| formula | space group | system | method | remark | result |
|---|---|---|---|---|---|
| tetragonal YLa₆S₈ | I4/mmm | neutral S vacancy (6-fold site), simulation box of 30 atoms | r2SCAN | - | average outward displacement of the defect's nearest neighbors 0.044 Å; largest displacement magnitude among host-lattice atoms 0.047 Å |
| (100) tetragonal Ni₈Sb surface | I4/mmm | 11.3 Å thick film | GAM | - | DOS within ~0.2 eV of EF 1.574 states/eV per atom; DOS spin polarization near EF -68.97 %; maximum local spin moment 0.668 μ_B |
| Hf3ZrC4 | Pm-3m | neutral C vacancy (next to 4 Hf and 2 Zr), 32-atom cell, from the pure elements | r2SCAN | - | ΔEf 1.58 eV |
| (11-20) hexagonal CuYP surface | P-6m2 | 5.8 Å thick film | PET-OMat-S (machine-learned potential) | - | surface energy 1.45 J/m2 |
| trigonal In₃Sc₉O₂ | P-3m1 | Br atom occupying an O lattice site, 1 of 4 replaced | r2SCAN | - | DOS within ~0.4 eV of EF 0.894 states/eV per atom |
| La3RhSe2 | - | (001) film, about 9 Å thick (on the ordered crystal's own axes), with Te for the outermost Se | r2SCAN | - | vacuum work function 3.61 eV |
| monoclinic Zn₃MgS₂Se₂ | Pm | - | PBEsol | - | E_form -0.85 eV per atom |
| cubic Au₁₂Ge | Im-3 | - | SOGGA | - | theoretical electronic band gap 0.00 eV |
| tetragonal Rh₃YP | I4mm | - | GAM | doubtful: the average over energy may be far from the value at the Fermi level itself, and can even change the other way | DOS within ~0.4 eV of EF 0.643 states/eV per atom |
| trigonal Pt₃VS₈ | P-3m1 | Fe atom occupying a Pt lattice site (site 1 of 2), 1 of 9 replaced | HSEsol | - | total spin moment ms of the cell 3.915 μ_B; maximum local spin moment 1.232 μ_B |
| hexagonal Sc₄GaC₂Bi | P-6m2 | neutral Bi vacancy, 32-atom supercell, elemental reference states | WC | doubtful: it includes the strain energy of another functional's geometry | ΔEf 1.48 eV |
| monoclinic ZnNi₄O₅ | C2/m | neutral Zn-on-Ni antisite defect (site 1 of 2), simulation box of 30 atoms | r²SCAN+rVV10 | not the ground state | total spin moment ms of the cell 22 μ_B; maximum local spin moment 1.691 μ_B |
| Mo₂W₂NbS₁₀ | - | 2D sheet | HSE06 | - | theoretical largest Eg near the Fermi energy 1.734 eV; theoretical HOMO-LUMO gap 0.000 eV |
| (110) tetragonal Al₂Co₃Si surface | P4/mmm | 7.9 Å thick film | HISS | - | DOS within ~0.2 eV of EF 0.247 states/eV per atom; DOS spin polarization near EF 25.27 %; maximum local spin moment 1.763 μ_B |
| tetragonal NiTiMg | P4/nmm | - | EAM (force field) | - | elastic tensor component C44 46.89 GPa; Poisson's ratio (Voigt–Reuss–Hill average) 0.347; speed of sound (longitudinal, polycrystalline) 4.942 km/s; transverse elastic wave velocity in the polycrystal 2.391 km/s; Debye temperature ΘD from the average sound velocity 308.3 K |
| monoclinic SrSb₂O₆ (strontium metaantimonate) | C2/m | - | r2SCAN | doubtful | directional harmonic mean hole mass ⟨1/mh*⟩⁻¹ 4.468 m_0 |
| HgTe | P3221 | V substituting for Hg, 1 in 12 | r2SCAN | - | unit-cell parameter a 4.532 Å; c-axis length 10.54 Å; average bond length at the dopant site (2 nearest neighbors) 2.791 Å; per-atom volume change ΔV/V0 -2.767 % |
| tetragonal Zn₂CaSi₂ | I4/mmm | - | PBEsol | - | E_form -0.33 eV per atom |
| Zr2Fe3Ge | P63/mmc | neutral Zr vacancy, 36-atom cell | HSE06 | - | DOS within ~0.4 eV of EF 0.411 states/eV per atom; DOS spin polarization near EF -12.25 %; total spin moment ms of the cell 35.56 μ_B; maximum local spin moment 2.925 μ_B |
| trigonal Nb₃TaBa₅O₁₅ | P3m1 | - | r2SCAN | - | cell volume per atom 14.4 Å³ per atom |
| Y3IrAg2 | P-3m1 | - | PBEsol | - | elastic tensor component C33 152.3 GPa; elastic tensor component C44 35.54 GPa; Poisson's ratio (Voigt–Reuss–Hill average) 0.333; speed of sound (longitudinal, polycrystalline) 4.080 km/s; transverse elastic wave velocity in the polycrystal 2.041 km/s; Debye temperature ΘD from the average sound velocity 245.1 K |
| (110) tetragonal RuNb₅ surface | P4/mmm | 4.5 Å thick film | HSE06 | - | vacuum work function 4.36 eV |
| triclinic GaAlAg₂Cl₂Br₆ | P1 | - | PBEsol | - | E_form -0.94 eV per atom |
| Ac2MnNiO6 | C2/m | Pb substituting for Mn, 1 in 4 | r2SCAN | - | total spin moment ms of the cell 17 μ_B; maximum local spin moment 2.828 μ_B |